Within RPBE//r²SCAN+rVV10, the reaction O-H* + O-SnMe(NMe2)2* → (O)2SnMe(NMe2)* + HNMe2 (later ligand exchange; following O-H* + SnMe(NMe2)3 → O-SnMe(NMe2)2* + HNMe2; the grafted Sn is bonded to one O of the surface) on amorphous SiO₂ with 4.1 × 10¹⁴ OH groups/cm² (1.45 nm² supercell) (remark: r2SCAN+rVV10 missed its lab check on barriers; a higher saddle may lie on the way; one patch of a glass that a learned potential made) is found to have an activation energy Ea of 0.21 eV, an Ea,rev (from adsorbed products) of 0.57 eV and an overall kinetic barrier (largest E_later − E_earlier over all pairs of states, counting desorption) of 0.23 eV.